compound & symmetry & system & lab value & theory & calculated energy gap [eV] \\
\hline
NbSeSH & #160 & -3% uniaxial strain parallel to [11-20] & - & HSE06+D3 & 2.14 \\
AlFe7 & #139 & - & - & GGA-PBEsol & 0.00 \\
CuBaSeF & #129 & - & band gap = 3.0 eV (P4/nmm, 298 K, bulk, undoped) & HSE & 2.62 \\
L12 Pd3V & - & +1.5% uniaxial strain parallel to [001] & - & WC & 0.00 \\